DFT results

Task: estimate the PBE result for tetragonal hafnium niobium carbide (HfNbC2) (space group P4/mmm).
Answer: density of states within about 0.2 eV of the Fermi level 0.304 states/eV per atom and mean Fermi velocity 7.017 10⁵ m/s

Task: estimate the PBE result for Ni (ε = -2.25% along [110], all other strain components zero).
Answer: density of states within about 0.2 eV of the Fermi level 1.637 states/eV per atom, mean Fermi velocity 2.911 10⁵ m/s, spin polarisation near the Fermi level -79.35 %, largest spin moment on one atom 0.669 μB, energy relative to the unstrained cell 7.290 meV/atom and uniaxial stress, positive in tension -9.174 GPa
In the lab, unstrained Ni (fcc, Fm-3m) shows an ordered moment of 0.6 μB (for Ni, 0 K, neutron diffraction).

Task: estimate the LAK result for orthorhombic magnesium tin antimonide (MgSnSb2) (space group Ima2).
Answer: density of states within about 0.2 eV of the Fermi level 0.438 states/eV per atom

Task: estimate the WC result for cubic Cu-Sn compound Cu3Sn (space group Fm-3m) (using the Ge3Sn cell parameters).
Answer: density of states within about 0.2 eV of the Fermi level 0.319 states/eV per atom and mean Fermi velocity 8.721 10⁵ m/s

Q: What does PW91 give for tetragonal W-Ta compound WTa2 (space group I4/mmm)?
A: The density of states within about 0.2 eV of the Fermi level is 0.926 states/eV per atom and the mean Fermi velocity is 5.326 10⁵ m/s.

Q: What does optB88-vdW give for A15 Mo3Ge?
A: The density of states within about 0.2 eV of the Fermi level is 0.535 states/eV per atom.

Task: estimate the LDA result for CoTe (space group P63/mmc).
Answer: density of states within about 0.2 eV of the Fermi level 0.829 states/eV per atom and mean Fermi velocity 3.450 10⁵ m/s

Q: What does PBE give for tetragonal zirconium titanium niobium nitride (ZrTiNbN3) (space group I4mm) ((001) biaxial strain, ε = -0.5%)?
A: The density of states within about 0.2 eV of the Fermi level is 0.432 states/eV per atom, the energy relative to the unstrained cell is 1.151 meV/atom and the mean in-plane stress, positive in tension is -3.303 GPa.